crystal & symmetry & functional & long-wave birefringence by independent particles & long-wave refractive index by independent particles \\
\hline
Rb₄Te₂O₃ & P3m1 & r2SCAN with independent particles and HSE06's gap, at long wavelengths & 0.064 & 1.90 \\
SnF₃ & Fm3̄m & r2SCAN+rVV10 with independent particles and HSE06's gap, at long wavelengths & 0.000 & 1.55 \\
Sn3O4 & Pccn & r2SCAN with independent particles and HSE06's gap, at long wavelengths & 0.067 & 2.17 \\
Sn2WO5 & C2/m & r2SCAN with independent particles and HSE06's gap, at long wavelengths & 0.132 & 2.17 \\